compound & method & remark & Em of interstitial N along [3-1-20] [eV] & Em of interstitial N along [-15-40] [eV] \\
\hline
N diffusion along the Σ7 (0001) twist grain boundary in hcp Ru & PBEsol & the same calculation in r2SCAN missed its lab check & 1.76 & 1.76 \\